HSE06 run on 4H-SiC, B–Mg defect pair (B(C)–Mg(Si)), global-minimum configuration found for each charge state (remark: its two charges lie on unlike sites or axes; not checked against measurements) finished: (-1/-2) charge transition level above the VBM at -1.5% hydrostatic volume change = 1.981 eV, (-1/-2) charge transition level above the VBM at +1.5% hydrostatic volume change = 1.937 eV, defect level E(-1/-2) − Ev, (001) biaxial strain of -2% = 2.269 eV, defect level E(-1/-2) − Ev, (001) biaxial strain of +2% = 1.559 eV, (-1/-2) charge transition level above the VBM at -1% strain under uniaxial stress along [100], most favorable defect orientation = 2.009 eV, (-1/-2) charge transition level above the VBM at +1% strain under uniaxial stress along [100], most favorable defect orientation = 1.927 eV
HSE06 run on ZnO, Ga–vacancy defect pair (Ga(Zn)–V(Zn)), global-minimum configuration found for each charge state (remark: not checked against measurements) finished: (+1/0) charge transition level above the VBM at -1.5% hydrostatic volume change = 0.427 eV, (+1/0) charge transition level above the VBM at +1.5% hydrostatic volume change = 0.515 eV, defect level E(+1/0) − Ev, (001) biaxial strain of -2% = 0.408 eV, defect level E(+1/0) − Ev, (001) biaxial strain of +2% = 0.541 eV, (+1/0) charge transition level above the VBM at -1% strain under uniaxial stress along [100], most favorable defect orientation = 0.445 eV, (+1/0) charge transition level above the VBM at +1% strain under uniaxial stress along [100], most favorable defect orientation = 0.467 eV